DFT results

We ran WC on a (001)-oriented surface of Ni (Fm3̄m, cubic) (10.6-Å-thick slab) and found that its spin polarization near the Fermi level is -80.76 % and its largest local spin magnetic moment μ_spin is 0.754 μ_B.
When a carbon atom occupying a nitrogen lattice site (next to 3 V) in Al₃V₃N₈ (P6̄, hexagonal) (12.5% C substitution) is calculated with DFT-r2SCAN, the spin polarization near the Fermi level is 9.94 %.
We ran DFT-PBEsol on a (112̄0)-oriented surface of CrPtTe₂ (P3̄m1, trigonal) (6.2-Å-thick slab) (remark: doubtful) and found that its spin polarization near the Fermi level is -15.73 %.
We ran DFT-PBE on a (110)-oriented surface of MnZn (Pm3̄m, cubic) (17.0-Å-thick slab) (remark: not the ground state; doubtful) and found that its spin polarization near the Fermi level is -44.49 %.
We ran DFT-PBE on a (110)-oriented surface of tetrataenite (NiFe) (7.1-Å-thick slab) (remark: doubtful) and found that its spin polarization near the Fermi level is -66.81 %.
We ran DFT (LDA) on a (111)-oriented surface of L12 Ni₃Fe (6.1-Å-thick slab) (remark: doubtful) and found that its spin polarization near the Fermi level is -60.37 %.
We ran LDA (VWN) on the (111) surface of L12 Fe3Pt (Pm-3m) (8.5 Å film) (remark: doubtful) and found that its spin polarization near the Fermi level is -42.52 %.
When a (111)-oriented film of In (ca. 8 Å thick, outermost indium exchanged for titanium) is calculated with DFT-PBE, the spin polarization near the Fermi level is 50.06 % and the largest local spin magnetic moment μ_spin is 1.448 μ_B.
When the (11-20) surface of CoNi (R-3m) (4.9 Å film) is calculated with r2SCAN+rVV10 (remark: doubtful), the spin polarization near the Fermi level is -73.03 %.
When a (110)-oriented film of CoAgAl₂ (thickness ≈ 8 Å, indices referred to the ordered cell) is calculated with WC (remark: doubtful), the spin polarization near the Fermi level is -8.14 %.
When Ni substituting for Co in Heusler TiCo2Sn (Fm-3m) (25% Ni) is calculated with DFT-r2SCAN (remark: doubtful: the average over energy may be far from the value at the Fermi level itself, and can even change the other way), the spin polarization near the Fermi level is -15.38 %.
When a (010) film of FeSb2 (about 13 Å thick, with Sn for the outermost Sb) is calculated with DFT-PBEsol (remark: doubtful), the spin polarization near the Fermi level is 7.75 %.
We ran DFT-PBEsol on a nickel atom occupying a cobalt lattice site in Fe₃Co (Pmma, orthorhombic) (25% Ni substitution) and found that its spin polarization near the Fermi level is -16.20 %, its net spin magnetisation per cell is 35.47 μ_B and its largest local spin magnetic moment μ_spin is 2.639 μ_B.
When Mn₄Si₃Ge (R3, rhombohedral) is calculated with AM05 (remark: doubtful: the average over energy may be far from the value at the Fermi level itself, and can even change the other way), the spin polarization near the Fermi level is -15.46 %.
When a (112̄0)-oriented surface of CoCu (P6̄m2, hexagonal) (8.6-Å-thick slab) is calculated with DFT-PBE (remark: doubtful), the spin polarization near the Fermi level is -63.52 %.
We ran DFT-PBE on a (001)-oriented surface of bcc Fe (8.5-Å-thick slab) and found that its spin polarization near the Fermi level is -38.24 % and its largest local spin magnetic moment μ_spin is 2.953 μ_B.
We ran DFT-PBE on a (112̄0)-oriented surface of RhCu (P6̄m2, hexagonal) (8.0-Å-thick slab) (remark: doubtful) and found that its spin polarization near the Fermi level is -5.27 %.
When a ruthenium atom occupying an iron lattice site (site 2 of 3) in Fe₆Co₂PtNi₃ (Amm2, orthorhombic) (16.7% Ru substitution) is calculated with DFT-PBEsol, the spin polarization near the Fermi level is -6.57 %, the net spin magnetisation per cell is 16.37 μ_B and the largest local spin magnetic moment μ_spin is 2.535 μ_B.
When YTiO₃ (R3c, rhombohedral) is calculated with DFT-r2SCAN (remark: doubtful: the average over energy may be far from the value at the Fermi level itself, and can even change the other way), the spin polarization near the Fermi level is 97.58 %.
We ran WC on a (100)-oriented film of NiCu (~8 Å slab cut parallel to {111} of the cubic parent structure, with Pd occupying the outermost Cu sites) and found that its spin polarization near the Fermi level is -63.65 %.